Simulation summary

- CdGa2SnN4 (I-42m, No. 121): DFT-r2SCAN shear modulus 75 GPa, tensile modulus 194 GPa
- Sr8Mn3N8 (C2/m, No. 12): DFT-r2SCAN shear modulus 35 GPa, tensile modulus 89 GPa
- Ba2Pd9Sb3 (C2/c, No. 15): DFT-r2SCAN shear modulus 29 GPa, tensile modulus 78 GPa
- Ag5Au4 (I4/mmm, No. 139): DFT-r2SCAN shear modulus 28 GPa, tensile modulus 77 GPa
- K2PbCl4 (Pbam): r²SCAN+rVV10 shear modulus 9 GPa, tensile modulus 24 GPa
- La5CuBi3 (P6_3/mcm, No. 193): DFT-PBEsol shear modulus 22 GPa, tensile modulus 58 GPa
- SrRh6As4 (P-6m2): DFT-r2SCAN shear modulus 67 GPa, tensile modulus 178 GPa
- Hf4BN2 (Cmcm, No. 63): r²SCAN+rVV10 shear modulus 133 GPa, tensile modulus 332 GPa
- NaPrO2 (I41/amd): DFT-r2SCAN shear modulus 43 GPa, tensile modulus 110 GPa
- BiInTe (Pbam, No. 55): r²SCAN+rVV10 shear modulus 12 GPa, tensile modulus 30 GPa
- Pd2Sb (Cmc2_1, No. 36): DFT (LDA) shear modulus 48 GPa, tensile modulus 132 GPa
- FeGaAl (Pmmm, No. 47): DFT-r2SCAN shear modulus 72 GPa, tensile modulus 177 GPa
- Li2CdGeS4 (Pmn2_1, No. 31): DFT-r2SCAN shear modulus 18 GPa, tensile modulus 47 GPa
- MgCdS2 (P-4m2, No. 115): r²SCAN+rVV10 shear modulus 18 GPa, tensile modulus 50 GPa
- Sr8AuBi5 (I-4, No. 82): r²SCAN+rVV10 shear modulus 18 GPa, tensile modulus 46 GPa
- B1 lanthanum antimonide: DFT (LDA) shear modulus 33 GPa, tensile modulus 84 GPa
- Gd3Y13O24 (P1, No. 1): DFT-r2SCAN shear modulus 65 GPa, tensile modulus 169 GPa
- YAl31C16Se8S8 (P1): DFT-r2SCAN shear modulus 64 GPa, tensile modulus 162 GPa
- Sc2GeS (I4_1/amd, No. 141): DFT-r2SCAN shear modulus 59 GPa, tensile modulus 146 GPa
- TlTaS3 (Pnma, No. 62): DFT-r2SCAN shear modulus 17 GPa, tensile modulus 44 GPa
- CuNi2O4 (P-1, No. 2): DFT-r2SCAN shear modulus 50 GPa, tensile modulus 135 GPa
- ZrOs (Pm-3m): DFT-r2SCAN shear modulus 110 GPa, tensile modulus 283 GPa
- V2GeC (P63/mmc): DFT-r2SCAN shear modulus 108 GPa, tensile modulus 273 GPa
- ScHfGaGe3 (Amm2, No. 38): DFT-PBEsol shear modulus 73 GPa, tensile modulus 177 GPa
- BaSrAg3 (Cmcm, No. 63): DFT-r2SCAN shear modulus 15 GPa, tensile modulus 40 GPa
- MnPd4 (I4/m): DFT-r2SCAN shear modulus 54 GPa, tensile modulus 146 GPa
- CaMoO3 (Pnma, No. 62): r²SCAN+U shear modulus 83 GPa, tensile modulus 216 GPa
- Pd4Pt3 (C2/m, No. 12): DFT-r2SCAN shear modulus 49 GPa, tensile modulus 136 GPa
- Pb2IrO6 (Pnnm, No. 58): DFT-r2SCAN shear modulus 41 GPa, tensile modulus 106 GPa
- KGdTe2 (R-3m, No. 166): r²SCAN+rVV10 shear modulus 20 GPa, tensile modulus 49 GPa
- Sc2TiO5 (Pnma): DFT-r2SCAN shear modulus 70 GPa, tensile modulus 182 GPa
- Cd3GaSbTe3 (R3m, No. 160): r²SCAN+rVV10 shear modulus 16 GPa, tensile modulus 44 GPa